| Crystal | Symmetry | Case | Functional | Remark | Result | expt. |
|---|---|---|---|---|---|---|
| Be5ZnO6 | Cm | neutral Be vacancy (site 5 of 5), 36-atom cell, from the pure elements | r2SCAN | - | formation energy 8.76 eV | - |
| Sn2GeSi3N8 | Pm, No. 6 | neutral Ge on the Si site (site 2 of 3), 28-atom cell, from the pure elements | PBEsol | - | formation energy 2.10 eV | - |
| TiMo5 | P2/m, No. 10 | - | PBE | - | min. internuclear distance 2.691 Å | - |
| Si8GeC5Sn2 | Cm, No. 8 | - | PBE | - | average volume per atom 15.7 A^3/atom | - |
| PtS2 | P-3m1, No. 164 | free-standing 2D crystal, 3 layers | HSE06 | - | electron affinity 4.74 eV | - |
| Si2CGe | R3m, No. 160 | (11-20) surface, 6.8 Å film | PBEsol | - | DOS within ~0.2 eV of EF 0.201 states/eV per atom | - |
| In3GaSe4 | P3m1, No. 156 | neutral In-site vacancy (site 3 of 3), 32-atom cell | PBE+D3(BJ) | - | average nearest-neighbor outward relaxation at the defect site -0.770 Å; greatest distance moved by any host atom 1.361 Å | - |
| BeOs2Si | Fm-3m, No. 225 | - | PBEsol | - | average volume per atom 11.7 A^3/atom | - |
| cubic CoGe | - | - | r2SCAN | - | average volume per atom 12.0 A^3/atom | - |
| hexagonal-diamond Ge | P63/mmc | neutral O interstitial, 36-atom cell, from the pure elements | SevenNet-l3i5 (machine-learned potential) | - | formation energy -1.10 eV | - |
| HfZrO4 | P-4m2, No. 115 | neutral Hf-site vacancy, 24-atom cell | PBEsol | doubtful | maximum site-projected spin moment 0.402 μ_B | - |
| HfTi2N3 | I4/mmm | (110) surface, 8.7 Å film | PBEsol | - | work function Φ 2.46 eV | - |
| Sc2Ge2S5 | P-3m1, No. 164 | free-standing 2D crystal, 1 layer | LDA | - | E_vac − E_VBM 6.29 eV | - |
| 3R-WS2 | R3m | - | HSE06@PBE | - | computed energy gap 1.37 eV | optical gap = 2.07 eV (3R) |
| Ni2GeSi | P2_1/m, No. 11 | (001) surface, 17.3 Å film | r2SCAN | doubtful: it includes the strain energy of another functional's geometry | surface formation energy 1.53 J m⁻² | - |
| face-centered cubic Ru | - | neutral Ru interstitial, 27-atom cell | PBE | - | DOS within ~0.4 eV of EF 0.925 states/eV per atom | - |
| InGa2Al2Sb5 | Cm, No. 8 | neutral Sb-site vacancy (next to 1 Ga and 3 In), 30-atom cell | PBEsol | - | average nearest-neighbor outward relaxation at the defect site -0.427 Å; greatest distance moved by any host atom 0.641 Å | - |
| Fe3Ni2 | - | (001)-oriented film, about 13 Å thick ({100} on the underlying tetragonal axes) | r2SCAN+rVV10 | - | DOS within ~0.2 eV of EF 0.748 states/eV per atom; spin polarisation of the electronic states near the Fermi level -59.31 %; maximum site-projected spin moment 2.881 μ_B | - |
| Mg4TeSe3 | P-43m | - | SCAN | - | computed largest energy gap near the Fermi level 2.661 eV; computed E_LUMO − E_HOMO 2.661 eV | - |
| SeS | P4/mmm | - | r2SCAN | - | DOS within ~0.2 eV of EF 0.453 states/eV per atom; average vF 15.09 10⁵ m/s | - |
| RuBr3 | P63/mcm | - | SCAN | doubtful | DOS within ~0.4 eV of EF 0.563 states/eV per atom | - |
| 2H-SnS2 | P-3m1, No. 164 | free-standing 2D crystal, 4 layers | PBE+D3(BJ) | - | cleaving energy 0.34 J m⁻² | - |
| NbFeSb half-Heusler | - | - | PBE | - | computed smallest direct gap 1.174 eV | - |
| dhcp Al | - | (0001) surface, 4.7 Å film | LDA | doubtful | DOS within ~0.2 eV of EF 0.460 states/eV per atom | - |
| PtNiSi2 | Pmn2_1, No. 31 | (100) surface, 3.5 Å film | PBEsol | - | DOS within ~0.2 eV of EF 0.680 states/eV per atom | - |
| AlAsN2O | Cc | Sn substituting for Al, 1 in 6 | PBEsol | - | computed largest energy gap near the Fermi level 2.104 eV; computed E_LUMO − E_HOMO 0.000 eV | - |
| Mo3VS2Te6 | Pmm2, No. 25 | - | r2SCAN+rVV10 | doubtful: the average over energy may be far from the value at the Fermi level itself, and can even change the other way | DOS within ~0.4 eV of EF 0.290 states/eV per atom | - |
| 2H-SiC | - | (11-20) surface, 6.2 Å film, hydrogen-capped | PBE+D3 | - | electron affinity 1.90 eV | - |
| shandite-type Co3In2S2 | - | neutral interstitial N atom, 28-atom cell, from the pure elements | PBE | doubtful: it includes the strain energy of another functional's geometry | formation energy 1.21 eV | - |
| HfPt2S6 | P-31m, No. 162 | - | r2SCAN+D3(BJ) | - | hole effective mass (harmonic mean over directions) 0.705 mₑ | - |
| Ti4N4Cl3Br | Fmm2 | sheet, 2 layers | PBE0 | doubtful | electron affinity 5.42 eV | - |
| RuNi3 | Pmmn | (100) surface, 8.2 Å film | PBEsol | - | surface formation energy 2.35 J m⁻² | - |